First-principles data

We ran RPBE on rescaled r²SCAN geometries on interstitial He in Ta2N (P-31m) (under 1 bar of He, if no compound forms) (remark: not checked against measurements) and found that its log10 of the equilibrium concentration of dissolved He in atoms per host atom at 100 °C is -73.2, its log10 of the equilibrium concentration of dissolved He in atoms per host atom at 400 °C is -43.3 and its log10 of the equilibrium concentration of dissolved He in atoms per host atom at 800 °C is -29.4.